We ran r2SCAN on In4Cu (space group P4/mmm) and found that its free-carrier plasma frequency is 7.71 eV, its Fermi-surface rms average of vF is 12.1 ×10⁵ m/s, its product of resistivity and mean free path is 10.3 ×10⁻¹⁶ Ω m², its minimum unscreened plasma frequency is 7.68 eV, its largest principal plasma frequency is 7.77 eV and its ρ0λ along the best axis is 10.1 ×10⁻¹⁶ Ω m².

When YbSi2O2N2 (space group P1) is calculated with r²SCAN shifted to the HSE06 gap, the long-wavelength refractive index is 1.93, the electronic dielectric constant is 3.73, the index of refraction n for 589 nm light is 2.03, the birefringence Δn at long wavelengths is 0.063, the birefringence Δn at 589 nm is 0.110 and the direct absorption edge (α = 1 μm⁻¹) is 2.34 eV.

When Pt4IrMg5 (space group P4/mmm) is calculated with r2SCAN, the Re εr at 633 nm wavelength is -13 and the dielectric loss factor ε″ at 633 nm wavelength is 17.

When BaZnF4 (space group Pnma) is calculated with r²SCAN shifted to the HSE06 gap, the direct absorption edge (α = 1 μm⁻¹) is 8.21 eV, the calculated optical absorption onset relative to Eg is 1.19 eV, the direct absorption edge (α = 10 μm⁻¹) is 8.78 eV, the α_dir(589 nm) is 0.00 per μm and the ideal solar cell efficiency for a 0.5 μm thick absorber with direct absorption only is 0.0 %.

When Au4AgCa2Si3 (space group P-4m2) is calculated with r2SCAN, the zz component of the Ca electric-field-gradient tensor in its principal axis system is 0.78 ×10²¹ V/m², the (Vxx − Vyy)/Vzz at the Ca site is 0.27, the absolute value of eQV_zz/h at the calcium nucleus is 0.765 MHz, the highest-frequency Ca NQR line is 0.163 MHz, the zz component of the Ag electric-field-gradient tensor in its principal axis system is 5.94 ×10²¹ V/m² and the (Vxx − Vyy)/Vzz at the Ag site is 0.00.

We ran r2SCAN on Sn3Rh9Y3Ge2 (space group P-62m) and found that its unscreened Drude ħω_p is 2.44 eV, its minimum unscreened plasma energy over polarizations is 1.52 eV, its lowest plasmon frequency is 12.80 eV, its −Re(ε)/Im(ε) at a wavelength of 633 nm is 0.05, its solar absorptance αs (opaque) is 44 % and its T_vis of a 10 nm film is 26 %.

We ran r²SCAN+rVV10 on Ga2MgTeSe6 (space group C2/c) and found that its volume is 24.9 Å³ per atom.

We ran r2SCAN on Ag5La (space group F-43m) and found that its shortest Ag–Ag bond length is 2.77 Å and its nearest-neighbour bond length d(La–Ag) is 3.27 Å.